{"formula": "Nb2CIn MAX phase", "xc": "AM05", "density of states within about 0.4 eV of the Fermi energy [states/eV per atom]": 0.446}
{"formula": "Pt4S3Se3Te2", "sg": "Pm", "case": "neutral vacant Se site (site 2 of 3), 24 atoms per supercell", "xc": "PBE+D3(BJ)", "density of states within about 0.4 eV of the Fermi energy [states/eV per atom]": 0.317}
{"formula": "Ga4AlB3N4As4", "sg": "P3m1", "xc": "GGA-PBE", "density of states within about 0.4 eV of the Fermi energy [states/eV per atom]": 0.064}
{"formula": "Hf2CSi", "sg": "Imm2", "case": "Sn atom occupying a Si lattice site, x_Sn = 12.5%", "xc": "WC", "density of states within about 0.4 eV of the Fermi energy [states/eV per atom]": 0.619}
{"formula": "HfTiCO", "sg": "R3m", "case": "Zr atom occupying a Ti lattice site, substitution level 1/7", "xc": "GGA-PBE", "density of states within about 0.4 eV of the Fermi energy [states/eV per atom]": 0.349}
{"formula": "NiAl", "sg": "Cmmm", "case": "under +1.6% of biaxial strain in the (110) plane", "xc": "GGA-PBE", "density of states within about 0.4 eV of the Fermi energy [states/eV per atom]": 0.446}
{"formula": "SnMoSe4", "sg": "P-6m2", "case": "In substituting for Sn, 1 in 4", "xc": "LDA", "density of states within about 0.4 eV of the Fermi energy [states/eV per atom]": 0.302}
{"formula": "HfTa2Ge6", "sg": "C222", "xc": "LDA", "density of states within about 0.4 eV of the Fermi energy [states/eV per atom]": 0.283}
{"formula": "yttrium monochloride (YCl)", "case": "2D sheet", "xc": "LDA", "density of states within about 0.4 eV of the Fermi energy [states/eV per atom]": 1.081}
{"formula": "Ir5CoAl6 intermetallic", "sg": "Cmmm", "xc": "GGA-PBE", "density of states within about 0.4 eV of the Fermi energy [states/eV per atom]": 0.255, "DOS spin polarization near EF [%]": 25.60, "highest spin magnetic moment among all atomic sites [μB]": 0.647}
{"formula": "Si2CGe", "sg": "R3m", "case": "neutral C vacancy, 28-atom cell", "xc": "LDA", "remark": "doubtful", "density of states within about 0.4 eV of the Fermi energy [states/eV per atom]": 0.197}
{"formula": "ordered Zr0.5Ti0.5N", "sg": "P3m1", "case": "Nb atom occupying a Zr lattice site, substitution level 1/9", "xc": "GGA-PBE", "density of states within about 0.4 eV of the Fermi energy [states/eV per atom]": 0.317}
{"formula": "niobium titanium silicide (NbTi3Si4)", "sg": "Pmmm", "case": "+1% biaxial strain in the (001) plane, indexed on the ordered cell", "xc": "GGA-PBE", "density of states within about 0.4 eV of the Fermi energy [states/eV per atom]": 0.602}
{"formula": "Si4CGe3", "sg": "R3m", "case": "P substituting for Si (next to 1 C), 1 in 16", "xc": "LDA", "density of states within about 0.4 eV of the Fermi energy [states/eV per atom]": 0.123}
{"formula": "titanium molybdenum nitride (TiMoN2)", "sg": "P-6m2", "case": "C atom occupying a N lattice site, biaxial ε∥ = +0.8% on (0001), 12.5% C", "xc": "LDA", "density of states within about 0.4 eV of the Fermi energy [states/eV per atom]": 0.388}
{"formula": "tantalum tungsten nitride (TaWN2)", "sg": "P-6m2", "case": "O atom occupying a N lattice site, x_O = 5.56%", "xc": "r²SCAN", "density of states within about 0.4 eV of the Fermi energy [states/eV per atom]": 0.371}
{"formula": "HfZrSe2Te2", "sg": "P-3m1", "case": "neutral Zr on the Hf site, 24 atoms per supercell", "xc": "optB88-vdW", "density of states within about 0.4 eV of the Fermi energy [states/eV per atom]": 0.253}
{"formula": "WCuAl4", "sg": "Cmme", "case": "Li substituting for Cu, 1 in 6", "xc": "GGA-PBE", "density of states within about 0.4 eV of the Fermi energy [states/eV per atom]": 0.431}
{"formula": "molybdenum(IV) telluride (MoTe2)", "case": "Bi atom occupying a Mo lattice site in a sheet, x_Bi = 25%", "xc": "GGA-PBEsol", "density of states within about 0.4 eV of the Fermi energy [states/eV per atom]": 0.430}
{"formula": "NbSi2", "sg": "P3112", "xc": "LDA", "density of states within about 0.4 eV of the Fermi energy [states/eV per atom]": 0.327}
{"formula": "cadmium tin sulfide (Cd3SnS4)", "sg": "Cmmm", "xc": "LAK", "remark": "doubtful: the average over energy may be far from the value at the Fermi level itself, and can even change the other way", "density of states within about 0.4 eV of the Fermi energy [states/eV per atom]": 0.072}
{"formula": "1T-titanium disulphide", "case": "neutral Ti self-interstitial, +1.5% biaxial strain in the (0001) plane, 27-atom supercell", "xc": "GFN1-xTB (tight binding)", "density of states within about 0.4 eV of the Fermi energy [states/eV per atom]": 0.901}
{"formula": "GeSi7C4", "sg": "P3m1", "case": "neutral Si vacancy (site 3 of 7), 36-atom cell", "xc": "GFN1-xTB (tight binding)", "density of states within about 0.4 eV of the Fermi energy [states/eV per atom]": 0.096}
{"formula": "Zr4C3N", "sg": "Pm-3m", "xc": "GGA-PBEsol", "density of states within about 0.4 eV of the Fermi energy [states/eV per atom]": 0.201, "G_VRH [GPa]": 183.4, "VRH-averaged elastic modulus E [GPa]": 440.6, "energy of mixing ΔE_mix (reference states: ZrN and ZrC, both in space group Fm-3m) [meV atom⁻¹]": -39.88}